Computed values

Crystal	Theory	Remark	Thermochemical reaction threshold ΔE(0 K) [eV]
gas-phase dissociative electron attachment e⁻ + AlH2(NEt2) → AlH(NEt2)⁻ + H	r2SCAN-D4//ωB97X-D3(BJ)	not checked against measurements	2.52
gas-phase dissociative electron attachment e⁻ + GeHMe2Cl → GeMe2Cl + H⁻	PBE0-D3(BJ)//ωB97X-D3(BJ)	not checked against measurements	2.81
dissociative electron ionisation of an isolated CS2 molecule giving neutral CS, S⁺ and 2 outgoing electrons	CCSD(T)//ωB97X-D3(BJ)	not checked against measurements	14.70
gas-phase dissociative electron attachment e⁻ + Te(iPr) → Te⁻ + iPr	r2SCAN-D4//ωB97X-D3(BJ)	not checked against measurements; a structure keeps a stray imaginary mode	-0.02